{"compound": "TaZn3", "space_group": "P-6m2, #187", "method": "HSE06 hybrid DFT", "single-crystal elastic constant C13 [GPa]": 62.68, "single-crystal elastic constant C33 [GPa]": 205.2, "single-crystal elastic constant C44 [GPa]": 69.51, "Poisson's ratio from the Hill-averaged bulk and shear moduli": 0.295, "longitudinal wave velocity of the polycrystalline aggregate [km/s]": 4.264, "transverse elastic wave velocity in the polycrystal [km/s]": 2.300}
{"compound": "Si5Sn", "space_group": "R32, #155", "method": "GAM", "single-crystal elastic constant C13 [GPa]": 27.27, "single-crystal elastic constant C33 [GPa]": 191.7, "single-crystal elastic constant C44 [GPa]": 46.14, "Poisson's ratio from the Hill-averaged bulk and shear moduli": 0.210, "empirical Vickers hardness estimate [GPa]": 8.749, "longitudinal wave velocity of the polycrystalline aggregate [km/s]": 6.968}
{"compound": "Li5PTe", "space_group": "P4/mmm", "method": "r2SCAN meta-GGA", "single-crystal elastic constant C13 [GPa]": 21.74, "single-crystal elastic constant C33 [GPa]": 62.07, "single-crystal elastic constant C44 [GPa]": 43.81, "Poisson's ratio from the Hill-averaged bulk and shear moduli": 0.166, "longitudinal wave velocity of the polycrystalline aggregate [km/s]": 5.300, "transverse elastic wave velocity in the polycrystal [km/s]": 3.355}
{"compound": "Cd5OS4", "space_group": "I-4m2, #119", "method": "r2SCAN meta-GGA", "single-crystal elastic constant C13 [GPa]": 61.13, "single-crystal elastic constant C33 [GPa]": 69.34, "single-crystal elastic constant C44 [GPa]": 22.83, "Poisson's ratio from the Hill-averaged bulk and shear moduli": 0.388, "longitudinal wave velocity of the polycrystalline aggregate [km/s]": 4.204, "transverse elastic wave velocity in the polycrystal [km/s]": 1.800}